Computed values

magnesium metasilicate post-perovskite (#63) / HSE06 / calculated bandgap energy 7.04 eV [observed: MgSiO3 (enstatite, Pbca): band gap = 8.8 eV (300 K, normal-incidence specular reflectance)]
Zn$_{7}$S$_{5}$SeTe (#160), uniaxial strain ∥ [0001]: +1.5%, transverse dimensions constant / HSE06 / calculated bandgap energy 1.07 eV
Pd$_{8}$Al (#139), at 6 gigapascals / HSE06 / calculated bandgap energy 0.00 eV
C$_{18}$H$_{8}$N$_{4}$O$_{2}$ (#12), at 1 gigapascals / rVV10 / calculated bandgap energy 1.32 eV
LiNbO3-type ZnSnO3 (R3c), +3.6% uniaxial strain along [1-100], other dimensions held / GLLB-SC / calculated bandgap energy 2.89 eV [observed: unstrained ZnSnO3 (R3c): band gap = 3.4 eV]
TiMoAs (P-62m) / PBEsol+DMFT / calculated bandgap energy 0.00 eV
Sc2Ni6B (Fm-3m), +1.6% uniaxial strain along [110] / HSE06 / calculated bandgap energy 0.00 eV
CdZn$_{4}$Se$_{4}$Te (#160) / r2SCAN / calculated bandgap energy 0.23 eV
beryllium monoxide (#225) / HSE06 / calculated bandgap energy 10.37 eV [observed: BeO (P63mc): band gap = 10.6 eV]
Fe$_{2}$CoSn (#216) / WC / calculated bandgap energy 0.00 eV
SrRhPdO$_{6}$ (#149) / r2SCAN / calculated bandgap energy 0.00 eV
MgLu$_{2}$B$_{6}$ (#194) / WC / calculated bandgap energy 0.00 eV
Ti$_{3}$Mo$_{2}$Al (#123), at 12 gigapascals / HSE06 / calculated bandgap energy 0.00 eV
Ni$_{4}$Zn$_{3}$ (#139) / PBEsol+DMFT / calculated bandgap energy 0.00 eV
Co$_{2}$PtAl$_{4}$ (#160), R3m ordered phase, 75% dissimilar pairs / r2SCAN / calculated bandgap energy 0.00 eV
YVOSe2 (C2/m), spins alternating (001) planes / PBEsol / calculated bandgap energy 0.00 eV
NbMn$_{2}$O$_{6}$ (#12) / HSE06 / calculated bandgap energy 0.00 eV
Pd3C (P6322) / PBEsol / calculated bandgap energy 0.00 eV
Sn$_{5}$Ge$_{3}$Si$_{4}$ (#156) / r2SCAN / calculated bandgap energy 0.00 eV
KAgPbSe$_{2}$ (#13) / PBEsol / calculated bandgap energy 1.32 eV
Al$_{2}$Ti$_{2}$O$_{7}$ (#15), at 6 gigapascals / DD-RSH-CAM / calculated bandgap energy 6.83 eV
Ca3AlNSb2 (Immm) / HSE06 / calculated bandgap energy 0.00 eV
Ag3NO3Se (R3c), +1.5% uniaxial strain along [1-100] / HSE06 / calculated bandgap energy 1.82 eV
La$_{2}$Li$_{3}$AlGe$_{4}$ (#115), with the lattice vectors of La$_{2}$Li$_{3}$AlSn$_{4}$ / WC / calculated bandgap energy 0.00 eV